BaSrPt2Al12 [I4/mmm]
functional: SCAN
remark: doubtful: it includes the strain energy of another functional's geometry
energy of mixing from BaPtAl6 and SrPtAl6 in the P4/mmm structure: 0.857 meV/atom

Ta3VFe4P4 [Pm]
functional: optB86b-vdW
remark: doubtful: it includes the strain energy of another functional's geometry
formation energy: -0.9 eV per atom

Ca2YO3 [C2/m]
functional: MACE-MPA-0 (machine-learned potential)
volume: 15 Å³ per atom

BaLaAgS3 [Cmcm], Sb substituting for S (Sb_S) (5-fold site), 1 of 18 replaced
functional: r2SCAN+D3(BJ)-ATM
substitution energy: 3.3 eV

Cs2NaCrF6 [Fm-3m], (110) surface, 6.1 Å film
functional: HSEsol
largest spin moment on one atom: 2.542 μB

(100) silver trifluoride surface [Pnma], 8.6 Å thick
functional: PBEsol
work function: 8.6 eV

ordered Y3Sc0.5Al0.5N4 [R-3m], neutral Cu at an interstitial site (Cu_i), supercell of 48 atoms
functional: r2SCAN
largest shift of a host atom: 1.001 Å

B-vanadium pentoxide [C2/c], Rh substituting for vanadium (Rh_V), dopant: Rh, 25%
functional: DD-r2SCANH
calculated widest gap near the Fermi level: 1.312 eV
calculated gap between filled and empty levels: 0.331 eV
experiment: undoped V2O5 (orthorhombic, Pmmn): optical gap = 2.2 eV (single crystal, optical absorption edge)

BeCdSe2 [Pna21], (010) surface, 11.9 Å film
functional: HSE06
electron affinity: 3.3 eV

MgZn2WO6 [R3], neutral H at an interstitial site (H_i), supercell of 40 atoms
functional: PBEsol
remark: doubtful: the moment doesn't fit the electron count, so bands are partly filled on this k-mesh
net spin moment of the cell: 0.852 μB
largest spin moment on one atom: 0.172 μB

YWN3 [C2/m]
functional: PBEsol
calculated band gap: 0.2 eV

Ta2CrS6 [C2/m], neutral missing Ta atom (v_Ta), supercell of 36 atoms
functional: r2SCAN+rVV10
remark: doubtful: the average over energy may be far from the value at the Fermi level itself, and can even change the other way
density of states within about 0.4 eV of the Fermi level: 0.107 states/eV per atom
spin polarisation near the Fermi level: 45.57 %

Au4FBr3 [Cmm2], Pt substituting for Au (Pt_Au) (next to 2 Br), 1 of 16 replaced
functional: r2SCAN+rVV10
remark: doubtful
net spin moment of the cell: 0.333 μB
largest spin moment on one atom: 0.120 μB

MoFeRh14 [P4/mmm], Ni substituting for Rh (Ni_Rh) (site 2 of 5), 1 of 28 replaced
functional: PBEsol
density of states within about 0.4 eV of the Fermi level: 1.193 states/eV per atom
spin polarisation near the Fermi level: 1.62 %
net spin moment of the cell: 6.622 μB
largest spin moment on one atom: 2.873 μB

(100) Sr2Pd4P3 surface [I-4m2], 6.3 Å thick
functional: HSE06
calculated band gap: 0.0 eV

K2CoV2O7 [P-42_1m], neutral Cu at an interstitial site (Cu_i), supercell of 24 atoms
functional: HSE06
calculated gap between filled and empty levels: 1.949 eV
net spin moment of the cell: 7 μB
largest spin moment on one atom: 2.599 μB

Zn4P6N12Se [I-43m], C substituting for N (C_N), 1 of 24 replaced
functional: PBEsol
net spin moment of the cell: 1 μB
largest spin moment on one atom: 0.395 μB

TaMoN [P4/nmm], (110) surface, 10.8 Å film
functional: MS-B86bl
remark: doubtful: it includes the strain energy of another functional's geometry
surface energy: 2.4 J/m²

FeIr3 [Pm-3m], Sn substituting for Ir, 1 in 24
functional: r2SCAN
density of states within about 0.4 eV of the Fermi level: 0.838 states/eV per atom
spin polarisation near the Fermi level: 19.86 %
largest spin moment on one atom: 3.306 μB

(11-20) ordered Ga0.5Al0.5As0.5Sb0.5 surface [R3m], 6.3 Å thick
functional: HSE03
electron affinity: 4.7 eV

GeSi3C [R-3m]
functional: PET-OMat-S (machine-learned potential)
lowest optical phonon at the zone centre (negative if imaginary): 73.13 cm⁻¹

Y6MnSn2 [P-62m]
functional: PBEsol
elastic constant C13: 47.63 GPa
elastic constant C33: 68.73 GPa
elastic constant C44: 40.44 GPa
largest spin moment on one atom: 2.550 μB
Poisson's ratio (Hill average): 0.277
longitudinal speed of sound in a polycrystal: 4.116 km/s

(110) SrY4Se5 surface [C2/m], 7.7 Å thick
functional: HSEsol
remark: doubtful: it includes the strain energy of another functional's geometry
surface energy: 1.0 J/m²

(11-20) calcium ruthenium trioxide surface [R-3c], 5.5 Å thick
functional: PBEsol+DMFT
largest lasting moment of a d shell in the paramagnet: 1.044 μB
largest instantaneous moment of a d shell: 1.873 μB
mass enhancement of the quasiparticles: 2.063

InGa5PAs5 [Pm], neutral Ga vacancy (site 2 of 5), 24-atom cell, from the pure elements
functional: r2SCAN
remark: doubtful
formation energy: 3.6 eV

LaCoSb2 [P4/nmm], (100) surface, 8.7 Å film
functional: r2SCAN
density of states within about 0.2 eV of the Fermi level: 0.394 states/eV per atom
spin polarisation near the Fermi level: 2.25 %
largest spin moment on one atom: 1.289 μB

TiMnGe [Ima2], Hf substituting for Ti (Hf_Ti) (11-fold site), 1 of 12 replaced
functional: r2SCAN
remark: doubtful
substitution energy: -0.1 eV

ZrTaSeTe3 [P3m1], neutral antisite Ta on the Zr sublattice (Ta_Zr), 24-site supercell, all Δμ = 0 relative to the elemental phases
functional: LDA
remark: doubtful: it includes the strain energy of another functional's geometry
formation energy: 2.0 eV

RuO2 [Pa-3], Au substituting for Ru, 1 in 16
functional: AM05
density of states within about 0.4 eV of the Fermi level: 0.521 states/eV per atom

Ti6PtAu [Pm-3], neutral antisite Ti on the Au sublattice (Ti_Au), supercell of 32 atoms
functional: PBEsol
density of states within about 0.4 eV of the Fermi level: 1.276 states/eV per atom

low-pressure magnesium boron nitride, As substituting for N (As_N) (5-fold site), 1 of 24 replaced
functional: LDA
remark: doubtful: it includes the strain energy of another functional's geometry
substitution energy: 3.5 eV

TiMo3Te8 [Pmm2], neutral missing Mo atom (v_Mo) (site 3 of 3), 24-site supercell, all Δμ = 0 relative to the elemental phases
functional: HSE06
remark: doubtful: it includes the strain energy of another functional's geometry
formation energy: 2.3 eV